DFT results

* baddeleyite (ZrO₂), Bᵢ diffusion, path: the lowest for long-range travel along one line, charge +3: r2SCAN (remark: a rival form or path lies close; not checked against measurements) lowest principal value of the migration dipole tensor, P_saddle − ⟨P_ground⟩ with the ground state averaged over its orientations (positive when it dilates the lattice) -14.0 eV, ΔP2 (ΔP1 ≤ ΔP2 ≤ ΔP3), principal values of the saddle-point elastic dipole minus the orientation-averaged ground-state dipole, positive = expansive -6.2 eV, highest principal value of the activation elastic dipole tensor (saddle point minus orientation-averaged ground state, positive for expansion) 5.0 eV
* amorphous HfO₂ at 6.7 OH per nm² with surface O-MoO₂Cl* formed via O-H* + MoO₂Cl₂ → O-MoO₂Cl* + HCl, reaction MoO2Cl* + H2 → MoHOCl(OH)*, A = 1.19 nm², P = 10 Pa: transition-state theory on optB88-vdW//r²SCAN+rVV10 (remark: not checked against measurements; a lower path may exist; one patch of a glass that a learned potential made; the product can fall back, so it assumes a further step that takes 1 s; with estimated vibrations) log10 of the net rate per site in s⁻¹ at 150 °C, for this reaction in the absence of competing ones -17.2, log10 of the net rate per site in s⁻¹ at 250 °C, for this reaction in the absence of competing ones -16.1, log10 of the net rate per site in s⁻¹ at 350 °C, for this reaction in the absence of competing ones -15.4, log10 of the net rate per site in s⁻¹ at 450 °C, for this reaction in the absence of competing ones -14.9
* gaseous Ge(iPr)Cl2, name: dichloro(isopropyl)germanium: ωB97M-V//ωB97X-D3(BJ) (remark: not checked against measurements) adiabatic electron affinity (AEA) 2.89 eV
* Ge, Y on a lattice site (Y_Ge), experimental lattice constants, q = -1: r2SCAN (remark: such values missed their lab check; one k-point can split like atoms by about 0.3 eV) initial-state Ge 2p core-level binding energy shift relative to the pristine crystal for an atom 4.7 Å from the defect center (higher value of 2 inequivalent site types at that distance) -0.08 eV
* C (Fd-3m), Mo on C's site, charge -1, 1 unpaired electron, no free-carrier scattering, 1e20 defects/cm³, 300 K, relaxation-time approximation: HSE06 (partly with r²SCAN force constants) + T-matrix and Boltzmann transport (remark: the same calculation in r2SCAN missed its lab check on dopants that give free carriers; leaves out scattering by the defect's spin or reorientation; rough, as its electronic state depends on the k-points; the force constants are rough) frequency below which phonons contribute 50% of κL 10 THz, cutoff phonon mean free path for 50% accumulation of κ_lat 180 nm
* O-atom loss on electron ionization of gaseous TeOF (products: TeF⁺ + O + 2 e⁻): B2GP-PLYP-D3(BJ)//ωB97X-D3(BJ) (remark: not checked against measurements) 0 K thermochemical threshold energy 12.96 eV
* bixbyite In₂O₃ (Ia-3, cubic), O self-interstitial (Oᵢ), charge 0, atom: In with 7 O at 2.16 to 2.24 Å, 2.2 Å from the defect: HSE06 ΔSCF on r²SCAN geometries (remark: such values missed their lab check, which had only other elements) indium 3d core-electron binding energy minus its value at the same site in the defect-free lattice -0.04 eV, In 3d core-level shift with respect to the site-averaged pristine bulk value -0.02 eV
* rutile TiO₂ with 2 Ti replaced by Nd and 1 oxygen vacancy in a supercell of 12 formula units, stress-free P1 phase, most stable arrangement tested, ideal rutile frame with a ≤ b, single-domain state at fixed strain and 0 K: r²SCAN+rVV10 with PBEsol's Born charges and ε∞ (remark: this method missed its lab check; the rutile cell is partly reconstructed; the rutile cell can't hold a distortion that may lower it; the cell is polar, so this may be a frozen ferroelectric's response; undoped rutile TiO2 comes out much too soft) secant permittivity along b between ±1 MV/cm 53.9, ΔPb at 1 MV/cm (stiffer polarity) 4.59 μC cm⁻², charged energy density for a b-axis field of 1 MV/cm with the dielectrically stiffer polarity 2.29 J/cm³, induced polarisation along the b axis at 1 MV/cm (softer polarity) 4.77 μC cm⁻², charged energy density for a b-axis field of 1 MV/cm with the dielectrically softer polarity 2.41 J/cm³